First-principles data

DFT-PBEsol predicts that MgAs2O6 [P-421m] has an energy relative to the ordered P42/mnm structure of 76.06 meV/atom.